{"compound": "hexagonal CsMo3Se3", "space_group": "P63/m, hexagonal", "method": "r2SCAN+rVV10", "states at the Fermi level [per eV per atom]": 0.009}
{"compound": "hexagonal TaNb4S8", "space_group": "P63/mmc, hexagonal", "method": "r²SCAN", "states at the Fermi level [per eV per atom]": 0.26}
{"compound": "tetragonal Mn3Pt4Al", "space_group": "I4/mmm, tetragonal", "method": "r²SCAN", "states at the Fermi level [per eV per atom]": 0.18}
{"compound": "hexagonal CaAg6Ga4", "space_group": "P-6m2, hexagonal", "method": "r²SCAN", "states at the Fermi level [per eV per atom]": 0.36}
{"compound": "tetragonal Cs5Au2Po", "space_group": "I4/mcm, tetragonal", "method": "r²SCAN", "states at the Fermi level [per eV per atom]": 0.68}
{"compound": "tetragonal Y2Rh3IrSi4", "space_group": "P-4m2, tetragonal", "method": "r²SCAN", "states at the Fermi level [per eV per atom]": 0.53}
{"compound": "orthorhombic Cu5GaSi", "space_group": "Cmcm, orthorhombic", "method": "r²SCAN", "states at the Fermi level [per eV per atom]": 0.24}
{"compound": "tetragonal La2Pd3GaAl4", "space_group": "P-4m2, tetragonal", "method": "r²SCAN", "states at the Fermi level [per eV per atom]": 0.61}
{"compound": "Cu3Al", "space_group": "P4/mmm", "method": "r²SCAN", "states at the Fermi level [per eV per atom]": 0.28}
{"compound": "orthorhombic SrLaPt2In4", "space_group": "Amm2, orthorhombic", "method": "r²SCAN", "states at the Fermi level [per eV per atom]": 0.57}
{"compound": "CaAg2Sn2", "space_group": "C2/m", "method": "r²SCAN", "states at the Fermi level [per eV per atom]": 0.34}
{"compound": "tetragonal PuIr4B4", "space_group": "P42/n, tetragonal", "method": "r²SCAN", "states at the Fermi level [per eV per atom]": 0.28}
{"compound": "tetragonal Sr2Pt7ZnP3", "space_group": "I-4m2, tetragonal", "method": "r²SCAN", "states at the Fermi level [per eV per atom]": 0.41}
{"compound": "orthorhombic BaCo2Ga3", "space_group": "Cmcm, orthorhombic", "method": "r²SCAN", "states at the Fermi level [per eV per atom]": 0.51}
{"compound": "hexagonal Y3Ag3Ge2Si", "space_group": "P-62m, hexagonal", "method": "r²SCAN", "states at the Fermi level [per eV per atom]": 0.10}
{"compound": "W2O5", "space_group": "Cmmm", "method": "r2SCAN+U", "states at the Fermi level [per eV per atom]": 0.12}
{"compound": "Y4Pt5Zn", "space_group": "C2/m", "method": "r²SCAN", "states at the Fermi level [per eV per atom]": 0.45}
{"compound": "monoclinic ScZr5Ir6", "space_group": "C2/m, monoclinic", "method": "r²SCAN", "states at the Fermi level [per eV per atom]": 0.62}
{"compound": "monoclinic Ti4IrS8", "space_group": "C2/m, monoclinic", "method": "r²SCAN", "states at the Fermi level [per eV per atom]": 0.48}
{"compound": "tetragonal Cu5Zn4Ga", "space_group": "P4/mmm, tetragonal", "method": "r²SCAN", "states at the Fermi level [per eV per atom]": 0.22}
{"compound": "monoclinic Zr2Nb3Si4", "space_group": "P21/c, monoclinic", "method": "r²SCAN", "states at the Fermi level [per eV per atom]": 0.32}
{"compound": "A-site-ordered perovskite BiCu3Cr4O12", "method": "r2SCAN+U", "states at the Fermi level [per eV per atom]": 0.20}
{"compound": "monoclinic Mo4Rh3Ir2", "space_group": "C2/m, monoclinic", "method": "r²SCAN", "states at the Fermi level [per eV per atom]": 0.67}
{"compound": "orthorhombic Mg3Ni4P4", "space_group": "Immm, orthorhombic", "method": "r²SCAN", "states at the Fermi level [per eV per atom]": 0.40}
{"compound": "tetragonal LaTa2Ru3", "space_group": "P4/mmm, tetragonal", "method": "r²SCAN", "states at the Fermi level [per eV per atom]": 0.62}
{"compound": "Ca3Au4Ga4", "space_group": "Immm", "method": "r²SCAN", "states at the Fermi level [per eV per atom]": 0.37}
{"compound": "orthorhombic NbV4Ga", "space_group": "Cmmm, orthorhombic", "method": "r²SCAN", "states at the Fermi level [per eV per atom]": 0.88}
{"compound": "hexagonal Sr2Mg6In3", "space_group": "P-62m, hexagonal", "method": "r²SCAN", "states at the Fermi level [per eV per atom]": 0.54}
{"compound": "orthorhombic Ta3Co5", "space_group": "Cmcm, orthorhombic", "method": "r²SCAN", "states at the Fermi level [per eV per atom]": 0.52}
{"compound": "tetragonal Ti2Rh2In", "space_group": "P4/mbm, tetragonal", "method": "r²SCAN", "states at the Fermi level [per eV per atom]": 0.77}
{"compound": "orthorhombic V3NiIr2Ga2Al", "space_group": "Amm2, orthorhombic", "method": "r²SCAN", "states at the Fermi level [per eV per atom]": 0.44}
{"compound": "rhombohedral Ni3AgSi6", "space_group": "R-3m, rhombohedral", "method": "r²SCAN", "states at the Fermi level [per eV per atom]": 0.16}